hexagonal La2O3 (space group P-3m1), Al on La's site next to F on O's site, charge +1, at a 6-fold site of O, Cs symmetry
functional: RPBE at r2SCAN's lattice
average Al–O bond length (4 bonds of the defect Al, 70-site supercell, single k-point): 1.814 Å
shortest F–La bond length at the defect (70-site supercell, single k-point): 2.601 Å

cubic yttrium oxide, Al_Y-V_O associate, charge state +1, C1 symmetry
functional: PBEsol at r2SCAN's lattice
average Al–O bond length over 4 bonds to the defect Al: 1.878 Å